First-principles data

We ran r2SCAN+U on tetragonal MnReF6 (#87) and found that its volume is 16 Å³ per atom.

We ran HSE06 on tetragonal Pb2Bi2O4Te (#139) and found that its net magnetic moment is 0.0 μB per atom.